Computed values

| compound | symmetry | system | method | remark | result |
|---|---|---|---|---|---|
| F-43m InP(100) on P63/mmc LaSeF(10-10) | - | - | r²SCAN+rVV10 with HSE06 band edges | - | valence band lineup (film measured from the substrate) 0.0847 eV; conduction band lineup (film measured from the substrate) -0.981 eV |
| Er2AlSi3 | Pnma, no. 62 | - | DFT-r2SCAN | - | bulk modulus 86 GPa |
| La2Hf2O7(110) on a GeSe(001) substrate | - | - | r²SCAN+rVV10 | - | interfacial work of separation 0.626 J/m²; shortest nearest-neighbor distance across the interface 1.87 angstrom; interface dipole Δ -1.56 eV |
| Pr(0001) on a MgAl2O4(111) substrate | - | - | r²SCAN+rVV10 | - | shortest nearest-neighbor distance across the interface 2.38 angstrom |
| YTa2N4 | Cmcm, no. 63 | - | DFT-r2SCAN | - | calculated density 10.30 g/cm3; energy above the convex hull of competing phases -86 meV per atom; cohesion energy 7.17 eV/atom; total DOS at the Fermi energy 0.16 per eV per atom |
| Fm-3m LiCl(100) on I-42d CuGaSe2(103) | - | - | r²SCAN+rVV10 with HSE06 band edges | - | valence band lineup (film measured from the substrate) -3.19 eV; conduction band lineup (film measured from the substrate) 3.34 eV |
| In0.375Al0.375Ga0.25As0.0625P0.6875Sb0.25/InP interface, strained to InP (110) | - | - | HSE06+SOC | - | valence band lineup (first layer measured from the second layer) 0.507 eV; theoretical band gap E_g of the second layer 1.38 eV |
| I4/mmm Bi2O2Se(103) on P-421m BaSe3(100) | - | - | r²SCAN+rVV10 with HSE06 band edges | - | valence band lineup (film measured from the substrate) -0.0824 eV; conduction band lineup (film measured from the substrate) -0.992 eV |
| P4132 Nb3Al2C(100) on Fm-3m ScN(100) | - | - | r²SCAN+rVV10 | this method failed a lab check: work of separation | interfacial work of separation 2.53 J/m² |
| WSi | P213 | - | DFT-r2SCAN | - | modulus of rigidity (G) 141 GPa; modulus of elasticity in tension 356 GPa |
| antimonene on HfSe2 | - | - | r²SCAN+rVV10 | - | binding energy between the layers 12.9 meV Å⁻²; interface spacing 3.58 angstrom; interface dipole Δ -0.135 eV |
| Cu(111) on a CdBr2(0001) [4H polytype] substrate | - | - | r²SCAN+rVV10 | this method failed a lab check: work of separation | interfacial work of separation 0.386 J/m² |
| R-3m B(10-11) on P63/mmc WSe2(0001) | - | - | r²SCAN+rVV10 | - | interfacial work of separation 0.657 J/m²; shortest nearest-neighbor distance across the interface 2.17 angstrom; interface dipole Δ 0.306 eV |
| monolayer ZrSe3 in contact with Pb(100) | - | - | r²SCAN+rVV10 | the sheet didn't stay whole | energy per unit area to separate the interface into unrelaxed slabs 0.725 J/m²; interfacial separation d_int 3.08 angstrom; contact work function 3.99 eV; shift of the vacuum level caused by the 2D overlayer 1.27 eV |
| SrMg5Sb4 | P-3m1, no. 164 | - | DFT-r2SCAN | - | calculated density 4.09 g/cm3; energy above the convex hull of competing phases 15 meV per atom; cohesion energy 2.77 eV/atom |
| BaSe3(100)/SrS(100) interface | - | - | r²SCAN+rVV10 with HSE06 band edges | - | valence band lineup (film measured from the substrate) 0.00288 eV; conduction band lineup (film measured from the substrate) -1.56 eV |
| hexagonal BN(0001)/cubic CuI(110) interface | - | - | r²SCAN+rVV10 with HSE06 band edges | - | valence band lineup (film measured from the substrate) -0.762 eV; conduction band lineup (film measured from the substrate) 2.20 eV |
| CeO2(111)/Pd3P2S8(0001) interface | - | - | r²SCAN+rVV10 with HSE06 band edges | - | valence band lineup (film measured from the substrate) 0.0289 eV; conduction band lineup (film measured from the substrate) 0.983 eV |
| amorphous ScTaO4 on 4H-SiC | - | - | dielectric-dependent PBE0 | a learned potential made the glass | theoretical insulator band gap 5.74 eV |
| BiTaO4(110) on a monoclinic BiVO4(110) substrate | - | - | r²SCAN+rVV10 | - | interfacial work of separation 0.906 J/m²; shortest nearest-neighbor distance across the interface 2.08 angstrom; interface dipole Δ 0.477 eV |
| cubic ZnS(110)/BiTaO4(010) interface | - | - | r²SCAN+rVV10 with HSE06 band edges | - | valence band lineup (film measured from the substrate) 1.34 eV; conduction band lineup (film measured from the substrate) 0.533 eV |
| TiCoSb(110) on a LaLuO3(100) substrate | - | - | r²SCAN+rVV10 | - | interfacial work of separation 2.20 J/m²; shortest nearest-neighbor distance across the interface 1.89 angstrom; interface dipole Δ 1.34 eV |
| NbO(100) on a Ru(10-10) substrate, coincidence cell 2 | - | - | r²SCAN+rVV10 | - | interfacial work of separation 5.16 J/m²; shortest nearest-neighbor distance across the interface 2.30 angstrom; contact potential difference (CPD) -1.46 eV |
| F-43m AlP(110) on R-3m Sb2Te3(0001) | - | - | r²SCAN+rVV10 | - | interfacial work of separation 0.302 J/m²; shortest nearest-neighbor distance across the interface 3.00 angstrom; interface dipole Δ 0.633 eV |
| Ni(110)/Cu2CdGeTe4(110) contact | - | - | r²SCAN+rVV10 with HSE06 band edges | this method failed a lab check: a barrier's change between two metals on one substrate | Φ_Bn 0.334 eV; Φ_Bp 0.191 eV |
| Pmc21 AlGaN2(100) [wurtzite (11-20)] on P31c Si3N4(10-10) | - | - | r²SCAN+rVV10 with HSE06 band edges | - | valence band lineup (film measured from the substrate) -0.812 eV; conduction band lineup (film measured from the substrate) -2.57 eV |
| YCuAl | P-62m, no. 189 | (10-10) surface | DFT-r2SCAN | - | WF 3.1 eV |
| FeS2(100)/Ge(100) interface | - | - | r²SCAN+rVV10 with HSE06 band edges | - | valence band lineup (film measured from the substrate) -1.60 eV; conduction band lineup (film measured from the substrate) -0.0287 eV |
| TaC(100) on a CrB4(100) substrate | - | - | r²SCAN+rVV10 | - | interfacial work of separation 3.37 J/m²; shortest nearest-neighbor distance across the interface 1.96 angstrom; contact potential difference (CPD) -0.129 eV |
| Al(100) on a RbCaF3(100) substrate | - | - | r²SCAN+rVV10 | - | shortest nearest-neighbor distance across the interface 1.84 angstrom; interface dipole Δ 2.18 eV |
| Fm-3m Al(100) on Pnma LaYO3(100) | - | - | r²SCAN+rVV10 | this method failed a lab check: work of separation | interfacial work of separation 1.37 J/m² |
| YF3(101) on a CaF2(111) substrate | - | - | r²SCAN+rVV10 | - | interfacial work of separation 0.816 J/m²; shortest nearest-neighbor distance across the interface 2.21 angstrom; interface dipole Δ 0.553 eV |